Simulation summary

Bi2CaO4 (C2/c), interstitial O (O(i)), in the growth that favours it most; r²SCAN with HSE06 band edges; energy of defect formation with the Fermi level at the gap centre: 1.52 eV
alpha-quartz SiO2 (P3221), Mg on Si's site next to S on O's site; r2SCAN; Eb (Mg(Si)′ + S(O)× → (Mg(Si)–S(O))′, positive means attraction): 1.86 eV; Eb (Mg(Si)′′ + S(O)× → (Mg(Si)–S(O))′′, positive means attraction): 0.70 eV
LaCs3Br6 (1 0 0) surface (C2/c), outermost layer 1.5 Cs (out of 2 Cs), subsurface 2 Br, from the bulk band edges; r²SCAN+rVV10; IP: 5.48 eV
Ge5Si11 (Cm), Al atom occupying a Ge lattice site (Al(Ge)), site 2a at 0.87 0 0.06, in the growth that favours it most; r²SCAN with HSE06 band edges; energy of defect formation with the Fermi level at the gap centre: 0.39 eV
Cd3HgTe4 (I-42m), Te on the Cd site (Te(Cd)), site 2b at 0 0 0.5, in the growth that favours it most; r²SCAN+rVV10 with HSE06 band edges; energy of defect formation with the Fermi level at the gap centre: 1.40 eV
Li2UCl6 (P-31c); r²SCAN+rVV10; formation energy: -2.15 eV atom⁻¹
Mo3W (2 0 -1) surface (C2/m), outermost layer Mo, subsurface Mo, W, Mo, Mo, Mo, Mo, W and W; r2SCAN; electron work function: 3.81 eV
NiVP (Pnma); r2SCAN; formation energy: -0.83 eV atom⁻¹
TiSnS4 (P2/m); r²SCAN+rVV10; calculated energy band gap of an isolated layer: 0.38 eV; calculated lowest single-layer direct bandgap: 1.00 eV; calculated monolayer band gap with spin-orbit coupling: 0.36 eV
cadmium orthosilicate (Cd2SiO4) (Fddd), (0 1 0)-oriented surface, outermost layer 2 O, subsurface Cd; r2SCAN; ESS − EV (filled surface states): 0.49 eV; isotropic part of the surface stress tensor (positive for tension): 0.6 N/m
Al2GaCu3Se6 (1 1 1) surface (C2), outermost layer 3 Se, subsurface Ga2Al, 3 Se and 3 Al, from the bulk band edges; r2SCAN; IP: 5.27 eV
boron nitride (BN), migration of the Li interstitial, hexagonal, charge state +1; RPA+ on r²SCAN's orbitals (remark: this method missed its lab check); migration energy barrier Em within the (0 0 1) plane: 0.44 eV